Calculated properties

Task: estimate the TASK on r²SCAN+rVV10 geometries result for a shorted capacitor of wurtzite Al0.67Sc0.33N (0001) between Mo(110) electrodes (8 cation planes thick, ordered alloy with zigzag chains of the rarer cation, bcc Mo strained to fit the film, abrupt single-domain model, with 2/3 N added for each outermost cation at its top interface, at the top electrode) (remark: the same calculation in r2SCAN+rVV10 missed its lab check; an electrode reconstructed; includes any change in the interface's bonding).
Answer: change in the electron barrier on polarization switching (pointing away from the electrode minus toward it) 0.21 eV